First-principles data

Task: estimate the r2SCAN meta-GGA result for a free-standing 3.1 nm thick (111) film of orthorhombic titanium disilicide (TiSi2) (Fddd, no. 70) (a shortest and c longest, 50-atomic-layer slab, Si termination on both sides, each cut 0.28 Å above the next Si plane, 300 K, current ∥ [1-10], atomic-sphere projection) (remark: partly reconstructed from the ideal cut).
Answer: relative contribution of atomic layer 19 from the top (silicon) to the ballistic conductance 0.5 %, relative contribution of atomic layer 20 from the top (silicon) to the ballistic conductance 0.5 %, relative contribution of atomic layer 21 from the top (silicon) to the ballistic conductance 0.5 %, relative contribution of atomic layer 22 from the top (titanium) to the ballistic conductance 4.3 %, relative contribution of atomic layer 23 from the top (titanium) to the ballistic conductance 4.4 % and relative contribution of atomic layer 24 from the top (silicon) to the ballistic conductance 0.5 %

Q: What does r2SCAN meta-GGA give for a free-standing 1.07 nm thick (100) film of cubic copper (Cu) (Fm-3m, no. 225) (slab of 6 atomic layers, ordered Cl adlayer (7.8 atoms/nm²) on the top surface, 300 K, transport along [011], projected onto atomic spheres)?
A: The ballistic conductance projected onto the Cl adsorbate, normalized to the total is 2.0 %, the G_layer/G_total (ballistic, layer 1 from the top) is 12.8 %, the G_layer/G_total (ballistic, layer 2 from the top) is 16.0 %, the G_layer/G_total (ballistic, layer 3 from the top) is 19.4 %, the G_layer/G_total (ballistic, layer 4 from the top) is 17.4 % and the G_layer/G_total (ballistic, layer 5 from the top) is 16.8 %.

Task: estimate the r2SCAN meta-GGA result for a free-standing 3.04 nm thick (111) film of cubic zirconium nitride (ZrN) (Fm-3m, no. 225) (thickness 23 atomic layers, two Zr-terminated surfaces, T = 300 K, I ∥ [10-1], resolved by atomic-sphere weights) (remark: magnetic here, unlike the bulk, perhaps spuriously; functionals differ widely on its moments).
Answer: relative contribution of atomic layer 1 from the top (zirconium) to the ballistic conductance 8.8 %, relative contribution of atomic layer 2 from the top (nitrogen) to the ballistic conductance 1.0 %, relative contribution of atomic layer 3 from the top (zirconium) to the ballistic conductance 3.9 %, relative contribution of atomic layer 4 from the top (nitrogen) to the ballistic conductance 1.3 %, relative contribution of atomic layer 5 from the top (zirconium) to the ballistic conductance 7.7 % and relative contribution of atomic layer 6 from the top (nitrogen) to the ballistic conductance 1.6 %

Q: What does r2SCAN meta-GGA give for a free-standing 0.66 nm thick (100) film of cubic cobalt monosilicide (CoSi) (P213, no. 198) (from projections on atom-centered spheres, film 12 atomic layers thick, both surfaces ending in Co/Si and cut 0.87 Å above the next Co/Si layer, ordered adsorption of 5.2 Cl atoms per nm² on the upper one, current flow at 300 K along the in-plane <100> direction that conducts better) (remark: a lower magnetic state may have been missed; magnetic here, unlike the bulk, perhaps spuriously; functionals differ widely on its moments; very sensitive to the Fermi level)?
A: The ballistic conductance projected onto the Cl adsorbate, normalized to the total is 1.0 %, the relative contribution of atomic layer 1 from the top (cobalt) to the ballistic conductance is 19.7 %, the relative contribution of atomic layer 2 from the top (silicon) to the ballistic conductance is 0.7 %, the relative contribution of atomic layer 3 from the top (silicon) to the ballistic conductance is 1.2 %, the relative contribution of atomic layer 4 from the top (cobalt) to the ballistic conductance is 9.6 % and the relative contribution of atomic layer 5 from the top (cobalt) to the ballistic conductance is 9.8 %.

Q: What does r2SCAN meta-GGA give for a free-standing 0.51 nm thick (10-10) film of hexagonal titanium (Ti) (P63/mmc, no. 194) (4 atomic layers thick, Ti termination on both sides, each cut 0.85 Å above the adjacent plane, at 300 K, current ∥ [1-210], atomic-sphere projection) (remark: a lower magnetic state may have been missed; magnetic here, unlike the bulk, perhaps spuriously; functionals differ widely on its moments)?
A: The G_layer/G_total (ballistic, layer 1 from the top) is 26.3 % and the G_layer/G_total (ballistic, layer 2 from the top) is 23.7 %.

Task: estimate the r2SCAN meta-GGA result for a free-standing 1.13 nm thick (112) film of tetragonal niobium arsenide (NbAs) (I41md, no. 109) (thickness: 10 atomic layers, non-equivalent faces, top termination: Nb, top-side adsorbate: F (ordered, 3.2 atoms/nm²), T = 300 K, J ∥ [1-10], projection: atomic spheres) (remark: magnetic here, unlike the bulk, perhaps spuriously; functionals differ widely on its moments; very sensitive to the Fermi level).
Answer: relative contribution of atomic layer 6 from the top (arsenic) to the ballistic conductance 1.2 %, relative contribution of atomic layer 7 from the top (niobium) to the ballistic conductance 14.7 %, relative contribution of atomic layer 8 from the top (arsenic) to the ballistic conductance 1.6 %, relative contribution of atomic layer 9 from the top (niobium) to the ballistic conductance 21.6 % and relative contribution of atomic layer 10 from the top (arsenic) to the ballistic conductance 1.5 %

Task: estimate the r2SCAN meta-GGA result for a free-standing 0.66 nm thick (101) film of tetragonal Ru2Al3 (I4/mmm, no. 139) (11 atomic layers, symmetric Al termination, as-cut d_12 = 0.58 Å to the subsurface Al layer, T = 300 K, I ∥ [010], atomic-sphere projection).
Answer: relative contribution of atomic layer 1 from the top (aluminum) to the ballistic conductance 2.0 %, relative contribution of atomic layer 2 from the top (aluminum) to the ballistic conductance 3.7 %, relative contribution of atomic layer 3 from the top (ruthenium) to the ballistic conductance 26.1 %, relative contribution of atomic layer 4 from the top (ruthenium) to the ballistic conductance 15.6 %, relative contribution of atomic layer 5 from the top (aluminum) to the ballistic conductance 2.0 % and relative contribution of atomic layer 6 from the top (aluminum) to the ballistic conductance 1.1 %

Task: estimate the r2SCAN meta-GGA result for a free-standing 0.51 nm thick (100) film of ScAl (Pm-3m) (3 atomic layers, both faces Al-terminated, 300 K, current along [010], by projection on atomic spheres) (remark: another spin state competes).
Answer: relative contribution of atomic layer 1 from the top (aluminum) to the ballistic conductance 15.0 % and relative contribution of atomic layer 2 from the top (scandium) to the ballistic conductance 70.1 %

Task: estimate the r2SCAN meta-GGA result for a free-standing 3.95 nm thick (110) film of cubic osmium monosilicide (OsSi) (Pm-3m, no. 221) (decomposed using atomic-sphere projections, conduction along [001] at 300 K, film of 19 atomic planes).
Answer: layer-resolved ballistic conductance fraction (layer 7 from the top, mixed Os–Si plane) 4.1 %, layer-resolved ballistic conductance fraction (layer 8 from the top, mixed Os–Si plane) 4.1 %, layer-resolved ballistic conductance fraction (layer 9 from the top, mixed Os–Si plane) 4.1 % and layer-resolved ballistic conductance fraction (layer 10 from the top, mixed Os–Si plane) 4.1 %

Q: What does r2SCAN meta-GGA give for a free-standing 1.14 nm thick (001) film of tetragonal tantalum phosphide (TaP) (I41md, no. 109) (8 atomic planes, asymmetric termination (top: Ta), plus 9 ordered H adatoms per nm² on top, 300 K, I ∥ in-plane <100> axis of higher conductance, from atomic-sphere weights)?
A: The ballistic conductance projected onto the H adsorbate, normalized to the total is 0.2 %, the relative contribution of atomic layer 1 from the top (tantalum) to the ballistic conductance is 42.2 %, the relative contribution of atomic layer 2 from the top (phosphorus) to the ballistic conductance is 1.6 %, the relative contribution of atomic layer 3 from the top (tantalum) to the ballistic conductance is 17.7 %, the relative contribution of atomic layer 4 from the top (phosphorus) to the ballistic conductance is 2.1 % and the relative contribution of atomic layer 5 from the top (tantalum) to the ballistic conductance is 15.9 %.

Task: estimate the r2SCAN meta-GGA result for a free-standing 1.28 nm thick (100) film of orthorhombic nickel monosilicide (NiSi) (Pnma, no. 62) (20-atomic-layer slab, Si-terminated on both sides, unrelaxed spacing of 0.87 Å to the subsurface Ni layer, ordered O adlayer (5.4 atoms/nm²) on the top surface, T = 300 K, transport along [010], projected onto atomic spheres).
Answer: relative contribution of atomic layer 12 from the top (silicon) to the ballistic conductance 1.7 %, relative contribution of atomic layer 13 from the top (silicon) to the ballistic conductance 1.6 %, relative contribution of atomic layer 14 from the top (nickel) to the ballistic conductance 7.7 %, relative contribution of atomic layer 15 from the top (nickel) to the ballistic conductance 6.5 %, relative contribution of atomic layer 16 from the top (silicon) to the ballistic conductance 2.3 % and relative contribution of atomic layer 17 from the top (silicon) to the ballistic conductance 1.9 %

Task: estimate the r2SCAN meta-GGA result for a free-standing 1.75 nm thick (001) film of orthorhombic dinickel silicide (Ni2Si) (Pnma, no. 62) (conduction along [010] at 300 K, partitioned by atomic-sphere projection weights, slab of 30 atomic layers cleaved to leave Ni 0.64 Å above the underlying Si plane on each face).
Answer: relative contribution of atomic layer 1 from the top (nickel) to the ballistic conductance 5.6 %, relative contribution of atomic layer 2 from the top (silicon) to the ballistic conductance 0.9 %, relative contribution of atomic layer 3 from the top (nickel) to the ballistic conductance 4.8 %, relative contribution of atomic layer 4 from the top (nickel) to the ballistic conductance 4.2 %, relative contribution of atomic layer 5 from the top (silicon) to the ballistic conductance 0.7 % and relative contribution of atomic layer 6 from the top (nickel) to the ballistic conductance 3.8 %

Q: What does r2SCAN meta-GGA give for a free-standing 0.98 nm diameter [100] nanowire of orthorhombic platinum silicide (PtSi) (Pnma, no. 62) (periodic Pt14Si14 cell of 28 atoms, current parallel to the wire at 300 K, weighted by atomic-sphere projections) (remark: partly reconstructed from the ideal cut)?
A: The ballistic conductance fraction at undercoordinated sites is 80.0 %.

Q: What does r2SCAN meta-GGA give for a free-standing 3.03 nm thick (111) film of cubic OsAl (Pm-3m, no. 221) (thickness 35 atomic layers, two Al-terminated surfaces, T = 300 K, I ∥ [10-1], resolved by atomic-sphere weights)?
A: The relative contribution of atomic layer 25 from the top (aluminum) to the ballistic conductance is 0.2 %, the relative contribution of atomic layer 26 from the top (osmium) to the ballistic conductance is 5.4 %, the relative contribution of atomic layer 27 from the top (aluminum) to the ballistic conductance is 0.1 %, the relative contribution of atomic layer 28 from the top (osmium) to the ballistic conductance is 5.3 %, the relative contribution of atomic layer 29 from the top (aluminum) to the ballistic conductance is 0.1 % and the relative contribution of atomic layer 30 from the top (osmium) to the ballistic conductance is 5.5 %.

Task: estimate the r2SCAN meta-GGA result for a free-standing 1.06 nm diameter [2-1-10] nanowire of trigonal Cu2Al3 (P-3m1, no. 164) (periodic Al15Cu10 cell of 25 atoms, current parallel to the wire at 300 K, weighted by atomic-sphere projections) (remark: magnetic here, unlike the bulk, perhaps spuriously; not relaxed again in its lowest spin state; another spin state competes).
Answer: ballistic conductance fraction at undercoordinated sites 74.0 %

Q: What does r2SCAN meta-GGA give for a free-standing 1.29 nm diameter [100] nanowire of tetragonal titanium trialuminide (Al3Ti) (I4/mmm, no. 139) (D022 structure, 32 atoms per repeat unit (Al24Ti8), 300 K, current along the wire axis, projected onto atomic spheres) (remark: magnetic here, unlike the bulk, perhaps spuriously)?
A: The ballistic conductance fraction at undercoordinated sites is 67.0 %.

Task: estimate the r2SCAN meta-GGA result for a free-standing 1.12 nm thick (101) film of tetragonal copper dialuminide (CuAl2) (I4/mcm, no. 140) (18-atomic-layer slab, Al-terminated on both sides, unrelaxed spacing of 0.34 Å to the subsurface Cu layer, ordered H adlayer (4.3 atoms/nm²) on the top surface, T = 300 K, transport along [1-1-1], projected onto atomic spheres).
Answer: ballistic conductance projected onto the H adsorbate, normalized to the total 0.5 %, relative contribution of atomic layer 1 from the top (aluminum) to the ballistic conductance 2.4 %, relative contribution of atomic layer 2 from the top (copper) to the ballistic conductance 7.3 %, relative contribution of atomic layer 3 from the top (aluminum) to the ballistic conductance 4.0 %, relative contribution of atomic layer 4 from the top (aluminum) to the ballistic conductance 3.5 % and relative contribution of atomic layer 5 from the top (copper) to the ballistic conductance 8.7 %

Q: What does r2SCAN meta-GGA give for a free-standing 1.12 nm thick (111) film of cubic ruthenium aluminide (RuAl) (Pm-3m, no. 221) (conduction along [10-1] at 300 K, decomposed by atomic-sphere projection, ordered array of 6.5 chlorine adatoms per nm² on the upper face of 13 atomic layers ending in aluminum on both sides)?
A: The relative contribution of atomic layer 11 from the top (aluminum) to the ballistic conductance is 0.6 %.

Task: estimate the r2SCAN meta-GGA result for a free-standing 1.68 nm thick (100) film of PdSi (Pnma) (24 atomic layers, both faces Si-terminated and cut 0.97 Å above the next Pd layer, 300 K, current along [010], by projection on atomic spheres).
Answer: relative contribution of atomic layer 7 from the top (palladium) to the ballistic conductance 5.8 %, relative contribution of atomic layer 8 from the top (silicon) to the ballistic conductance 1.9 %, relative contribution of atomic layer 9 from the top (silicon) to the ballistic conductance 2.0 %, relative contribution of atomic layer 10 from the top (palladium) to the ballistic conductance 5.2 %, relative contribution of atomic layer 11 from the top (palladium) to the ballistic conductance 5.0 % and relative contribution of atomic layer 12 from the top (silicon) to the ballistic conductance 2.1 %

Q: What does r2SCAN meta-GGA give for a free-standing 1.21 nm thick (110) film of cubic rhodium (Rh) (Fm-3m, no. 225) (slab of 9 atomic layers, ordered N adlayer (9.8 atoms/nm²) on the top surface, 300 K, transport along [1-10], projected onto atomic spheres) (remark: magnetic here, unlike the bulk, perhaps spuriously; functionals differ widely on its moments)?
A: The ballistic conductance projected onto the N adsorbate, normalized to the total is 1.0 %, the G_layer/G_total (ballistic, layer 1 from the top) is 9.0 %, the G_layer/G_total (ballistic, layer 2 from the top) is 8.7 %, the G_layer/G_total (ballistic, layer 3 from the top) is 14.0 %, the G_layer/G_total (ballistic, layer 4 from the top) is 12.0 % and the G_layer/G_total (ballistic, layer 5 from the top) is 10.2 %.